Calculated properties

Crystal & Space group & Method & Result \\
\hline
SiPCl & #58 & r²SCAN+D4 & net magnetic moment 0.0 μB/atom \\
K2MoCl6 & I4/mmm & r²SCAN+rVV10 & density 2.77 g/cm³; cohesive energy 3.49 eV/atom \\